Calculated properties

1. a shorted capacitor of polar (Pca21) Hf0.5Zr0.5O2 (001) between W(110) electrodes, 10 cation planes thick, ordered alloy, bcc W strained to fit the film, abrupt single-domain model, polarization counted from cubic fluorite, at the interface that the polarization points away from: r2SCAN+rVV10 (remark: not checked against measurements) areal density of O(film)–W(electrode) contacts 18.9 per nm², shortest distance from a film oxygen atom to an electrode tungsten atom 2.06 Å, mean contact distance between the film's oxygen and the electrode's tungsten atoms 2.17 Å, areal density of Zr(film)–W(electrode) contacts 13.9 per nm², shortest distance from a film zirconium atom to an electrode tungsten atom 2.94 Å, mean contact distance between the film's zirconium and the electrode's tungsten atoms 3.41 Å